First-principles data

[PET-OMAD-S+D3(BJ) (machine-learned potential)] SnSi5N8 [F-43m, cubic]: formation enthalpy = -1.03 eV atom⁻¹
[DFT-HSE06] Pt6Rh2CoSc3 [C2/m, monoclinic] (remark: doubtful): formation enthalpy = -1.11 eV atom⁻¹
[PET-MAD-S 1.6 (machine-learned potential)] AuPtLa2Ge4 [P-1, triclinic]: formation enthalpy = -0.83 eV atom⁻¹
[DFT (LDA)] zirconium tritelluride [P21/m, monoclinic] (remark: doubtful: it includes the strain energy of another functional's geometry): formation enthalpy = -0.71 eV atom⁻¹
[r²SCAN+D4] TlNa2As [P21/m, monoclinic]: formation enthalpy = -0.40 eV atom⁻¹
[MACE-MPA-0 (machine-learned potential)] Al3Ga2RuSc3 [P-62m, hexagonal]: formation enthalpy = -0.65 eV atom⁻¹
[WC] SnSc4GeO4 [Cmmm, orthorhombic] (remark: doubtful: it includes the strain energy of another functional's geometry): formation enthalpy = -2.51 eV atom⁻¹
[DFT-r2SCAN] HfZnCu2S4 [P-42m, tetragonal]: formation enthalpy = -0.97 eV atom⁻¹